Within r2SCAN+rVV10, ZrCeNaS<sub>4</sub> [#74] is found to have a nearest neighbours (Zr–S) of 2.56 Å, a nearest neighbours (Na–S) of 2.68 Å and a nearest neighbours (Ce–S) of 2.82 Å. Ho<sub>2</sub>Te<sub>5</sub> [#63] was studied in r2SCAN+rVV10, where its nearest neighbours (Te–Te) equals 3.07 Å and its nearest neighbours (Ho–Te) equals 3.10 Å. Within r²SCAN, Dy3WO6(BO3) [P63] is found to have a nearest neighbours (B–O) of 1.37 Å, a nearest neighbours (W–O) of 1.87 Å and a nearest neighbours (Dy–O) of 2.24 Å. Ba<sub>3</sub>GeSe<sub>5</sub> [#62] was studied in r2SCAN+rVV10, where its nearest neighbours (Ge–Se) equals 2.32 Å and its nearest neighbours (Ba–Se) equals 3.14 Å.